Calculated properties

PET-OMAD-S (machine-learned potential) predicts that a neutral Pt vacancy (V_Pt) in BaRhPt2Ga4 (R-3m) (pure-element reservoirs, 32-atom supercell) has a formation energy of 1.9 eV.